Simulation summary

r2SCAN run on amorphous phase of InGaZnO4 (270 K/ps quench), In atom (bonded to 5 O; 3.78 Å from the defect) at an O vacancy (charge +2; the missing O was bonded to 2 In and 2 Zn; nearest metals In at 2.4 Å, Zn at 2.4 Å, In at 2.4 Å, Zn at 2.5 Å and Zn at 3.2 Å) (remark: not checked against measurements; a learned potential made the glass; without the cell's charged background, about 0.2 eV higher per unit of positive charge; with the core hole its sign may differ) finished: initial-state In 1s binding-energy shift (relative to its element's mean in the defect-free film) = 0.04 eV, initial-state In 1s binding-energy shift (relative to the same atom without the defect) = 0.34 eV